DFT results

Compound  Space group  System  Theory  Remark  Result
Fe2Pd3Ni3  Pmmm  -3% biaxial strain in the (001) plane, other dimensions held  HSE06  -  N(E) within ~0.2 eV of E_F 0.241 states/eV per atom; spin polarization near the Fermi level -17.89 %; highest spin magnetic moment among all atomic sites 3.598 μB
CaPb2O5  C2/c  -  r2SCAN  doubtful  hole eff. mass (directional harmonic avg.) 2.021 m0
α-Zn2V2O7  C2/c  -  HSE06  -  calculated VBM–CBM gap 3.98 eV
Pd6GaTe  P4/mmm, tetragonal  -  PBEsol  -  C33 221.2 GPa; C44 63.39 GPa; polycrystalline Poisson's ratio ν (Hill average) 0.370; aggregate compressional wave velocity V_P 4.609 km s⁻¹; transverse sound velocity v_t of the polycrystalline aggregate 2.096 km s⁻¹; Debye temperature from elastic constants 283.5 K
AlPtCoTi  F-43m, cubic  -  BLYP  -  V/N 14.7 Å³/atom
Hf2CSe MAX phase  -  +0.8% biaxial strain parallel to (0001)  HSE06  -  N(E) within ~0.2 eV of E_F 0.135 states/eV per atom
BiSc2LiO6  R3, rhombohedral  -1.5% biaxial strain parallel to (0001)  r2SCAN+rVV10+SOC  -  calculated VBM–CBM gap 2.81 eV
Fe4Ti3Mg  R-3m, rhombohedral  -  PBEsol  -  frequency of the lowest Γ-point optical mode (negative values denote imaginary frequencies) 169.0 cm⁻¹
VTe  Cmcm, orthorhombic  -1% biaxial strain parallel to (001)  PBEsol  -  highest spin magnetic moment among all atomic sites 1.903 μB; energy difference ΔE with respect to the unstrained lattice 1.127 meV atom⁻¹; half-trace of the in-plane stress tensor (compression negative) -0.830 GPa
In4Al3NAs6  R3m  +4.5% biaxial strain in the (0001) plane, other dimensions held  r2SCAN  -  mean nearest-neighbour distance 2.488 Å; shortest As–X distance (X in the first shell) 2.472 Å; distance from arsenic to the furthest atom in its first coordination sphere 2.699 Å
A15 SnV3  Pm-3n, cubic  (111) plane strained biaxially by -1.5%, remaining dimensions unchanged  WC  doubtful: the average over energy may be far from the value at the Fermi level itself, and can even change the other way  N(E) within ~0.2 eV of E_F 1.579 states/eV per atom
Ca2N2Br  C2/c, monoclinic  +1% biaxial strain parallel to (010)  r2SCAN  -  energy difference ΔE with respect to the unstrained lattice 1.005 meV atom⁻¹; half-trace of the in-plane stress tensor (compression negative) 0.994 GPa